DFT results

We ran LAK on r²SCAN geometries on an In atom (bonded to 6 O; 3.96 Å from the defect) at an O vacancy holding one H (charge -1; as H on metal; the missing O was bonded to 1 In and 3 Ga; nearest metals Ga at 2.0 Å, Ga at 2.2 Å, Ga at 2.5 Å, In at 2.5 Å and In at 2.9 Å) in amorphous InGaZnO4 (remark: such values missed their lab check, which had only other elements; a learned potential made the glass; metals trap two of the electrons, and in HSE06 such forms are almost never as stable as charge +1) and found that its ¹¹⁵In quadrupolar coupling constant C_Q is 179 MHz.

When the gas-phase silylation Si(CH3)3(N(CH3)2) + Si2H6 → CH3Si(CH3)2SiH3 + SiH3N(CH3)2 is calculated with transition-state theory with Eckart tunneling on ωB97M-V//ωB97X-D3(BJ) (remark: not checked against measurements), the log10 P_rxn (per collision, T = 100 °C, high-pressure limit) is -31.6, the log10 P_rxn (per collision, T = 200 °C, high-pressure limit) is -26.4, the log10 P_rxn (per collision, T = 300 °C, high-pressure limit) is -23.0 and the log10 P_rxn (per collision, T = 400 °C, high-pressure limit) is -20.6.

We ran r²SCAN-D4//PBE0-D3(BJ) on the gas-phase reaction Si(CH3)3(OC(CH3)(CHC(CH3)(O))) → Hacac + Si(CH2)(CH3)2 (Hacac: acetylacetone (enol)) (remark: not checked against measurements) and found that its molar reaction enthalpy at 298 K is 261.7 kJ/mol.

We ran r2SCAN on 4H-SiC (P63mc) doped with 7.6×10²⁰ cm⁻³ Bi (1.56% of the Si sublattice) (periodic array of neutral dopants, site beside 4 C (quasi-cubic), at the undoped r2SCAN lattice, site symmetry 3m) (remark: not checked against measurements; another form is close in energy, and other methods may prefer it) and found that its strain along the c axis if the cell were allowed to relax is 0.394 %, its strain normal to the c axis if the cell were allowed to relax is 0.360 %, its linear lattice dilation per unit dopant density is 4.91 Å^3 and its theoretical shift in band-gap energy when only the dopants' lattice strain is included is -0.001 eV.